Simulation summary

Formula, Space group, System, Functional, "S (n-type, 10²¹ cm⁻³, 600 K, 1/τ ∝ DOS) [uV/K]", Seebeck coefficient α with DOS-proportional scattering at a p-type doping level of 10²¹ cm⁻³ and 600 K [uV/K]
NbS4Tl3, I-43m, "temperature: 600, doping: 21", scattering in proportion to the density of states in r2SCAN with spin-orbit coupling, -4, 97
AlH6La, R-3m, "temperature: 600, doping: 21", scattering in proportion to the density of states in r2SCAN with spin-orbit coupling, -46, 79
ClOSc, Pmmn, "temperature: 600, doping: 21", scattering in proportion to the density of states in r2SCAN with spin-orbit coupling, -106, 125
CaH4Rb2, I4/mmm, "temperature: 600, bands: hse06, doping: 21", "Boltzmann transport with scattering in proportion to the density of states (r2SCAN's bands fitted to HSE06's, with spin-orbit coupling)", -60, 152